DFT results

## pristine Ru(0001), reaction MoCl5 → MoCl5* (between the inhibitors) at a full inhibitor layer of acetylacetone (enol) (bound by Hacac → C5H7O2* + ½ H2; 2.5 per nm²), 1.57 nm² surface unit cell
r2SCAN+rVV10 results
remark: not checked against measurements; the inhibitors move aside, over an unknown barrier
adsorbed-product state energy with respect to the isolated reactants: -3.39 eV

## bare Cu(111), bis(ethylcyclopentadienyl)ruthenium adsorbed on a full inhibitor layer of pyrrole (bound by pyrrole → C4H4N* + ½ H2; 4.0 per nm²), less one molecule per cell,, 1.48 nm² cell, gas at 10 Pa
transition-state theory on optB88-vdW//r2SCAN+rVV10 results
remark: not checked against measurements; with estimated vibrations
log10 of the fractional coverage of physisorbed or chemisorbed intact molecules in equilibrium with the gas at 250 °C, not counting reactions: -3.2

## SiO2 on (110) silicon (model 2), Si atom (bonded to 4 Si at 2.35 to 2.44 Å; 1.0 Å into the Si from the interface) in a stack
PBEsol ΔSCF on HSE06 geometries results
remark: atoms' shifts narrowly missed their lab check; one small model of the interface; the frozen core made Si's shifts 12% too large in test molecules
silicon 2p binding energy minus its average over the interior of the Si layer: 0.12 eV
initial-state contribution to the Si 2p core-level shift relative to the mean line inside the Si: 0.02 eV
final-state term of ΔEB(Si 2p) relative to the mean line in the Si interior: 0.10 eV

## dehydrated amorphous SiO2 with strained, exposed Si sites and 1.4 free OH/nm², surface Si atom (bonded to 4 O, and to N of the adsorbate; 1.4 Å below the adsorbate-free surface's top heavy atom) beside intact adsorbed SiMe3(NEt2), coverage = 0.69/nm2
HSE06 ΔSCF on r2SCAN+rVV10 geometries results
remark: its lab check passed, but had no case like this; one small patch, and a learned potential made the glass; the surface is metastable, as it has a lower form
Si 2p3/2 BE (vs. E_vac of the adsorbate-free surface, one-point calibration to experiment): 109.20 eV
EB(Si 2p3/2) − EB(substrate Si 2p3/2): 0.34 eV

## Co grown pseudomorphically on Fe(110)
RPBE results
remark: the same calculation in r2SCAN+rVV10 missed its lab check on wetting; a layer relaxed to another structure in this method
ΔE per atom for adding monolayer 2 from unstrained bulk metal: 0.10 eV
ΔE per atom for adding monolayer 3 from unstrained bulk metal: 0.04 eV

## tungsten (W) (space group Im-3m), vacancy-mediated titanium diffusion, substitutional on the W site, paired with V_W
RPBE on r2SCAN geometries results
remark: not checked against measurements
activation energy for migration in three dimensions: 1.72 eV
maximum saddle-point energy of the dopant-moving jumps, with the lowest dopant–vacancy pair as zero: 1.22 eV
solute–vacancy binding energy (positive = attractive): -0.08 eV

## reaction SiH4* + Cl* → SiH3* + HCl* on Si-terminated C54-TiSi2(111) precovered with 7.3 Cl per nm², 1.36 nm² surface supercell
harmonic transition-state theory on RPBE//rev-vdW-DF2 results
remark: the surface itself rearranges; the layer rearranges into a lower form than its reference; an adsorbed state may be short-lived; the layer has a lower arrangement that the search missed; the layer rearranges into a higher form than its reference, and a lower one may exist; may include a further rebuilding of the surface; a lower path may have been missed
200 °C forward rate constant per site at unit coverages, log10(k/s⁻¹): -8.4
300 °C forward rate constant per site at unit coverages, log10(k/s⁻¹): -5.1
400 °C forward rate constant per site at unit coverages, log10(k/s⁻¹): -2.8
log10 of the site-normalized backward rate constant in s⁻¹ at unit coverages, 300 °C: -4.1

## gas-phase IrCl(CO)2 + H2O → IrH(OH)Cl(CO)2 oxidative addition transition state, singlet pathway
ωB97X-D3(BJ) results
imaginary-mode wavenumber (magnitude): 1180 cm-1
net charge of the first reactant fragment from Hirshfeld population analysis: 0.05 e